Computed values

Experimentally, TiO2 (rutile, P42/mnm) has a mean surface energy of 2.2 J/m² (calorimetry). Within r2SCAN+rVV10, the (110) surface of rutile TiO2 (space group P42/mnm) is found to have a surface energy σ of 1.02 J/m².

Within G0W0@r2SCAN, before the exciton, ScInS3 (space group Cmc21) is found to have a computed G0W0 band gap without excitonic effects of 3.32 eV.

Ti2ZnAl3 (space group Cmmm) was studied in r2SCAN, where its elongation of the equilibrium crystal shape equals 1.08, its flatness of the minimum-surface-energy crystal shape equals 1.01, its area-weighted mean surface energy from the Wulff construction equals 1.785 J/m², its formation energy of a 5-nanometer particle equals -0.209 eV per atom and its degree of sphericity of the equilibrium crystal habit equals 0.93.

Within the study of adsorption in HSE06+D4 (starting from r2SCAN+rVV10's structures), a (102)-oriented Ga4GeSb2Te surface (space group I-42m) is found to have an E_ads of CO (HSE06+D4) of -0.42 eV.

The (011) surface of Zr3Mn2Ga6 (space group Pmmn) was studied in r2SCAN (remark: on the Mn side of (011), next to Mn), where its Ea(NH3* dissociation, r2SCAN) equals 0.75 eV, its dissociative chemisorption energy of NH3 with fragments on neighbouring sites at the r²SCAN level equals -2.02 eV and its ETS for NH3 dissociation in r2SCAN equals -0.269 eV.

Within r2SCAN+U, LuTiO3 (space group Pnma) is found to have a ρ of 7.97 g/cm^3 and a signed distance to the hull of all other phases (positive above) of -10 meV/atom.

Within r2SCAN, Ca3Si2O7 (space group P21/c) is found to have a magnetic moment of 0.00 μB/atom.

Zr3TaN2 (space group P21/m) was studied in r2SCAN, where its ρ equals 8.75 g/cm^3, its signed distance to the hull of all other phases (positive above) equals 72 meV/atom, its cohesion energy equals 7.04 eV per atom and its total DOS at the Fermi energy equals 0.36 per eV per atom.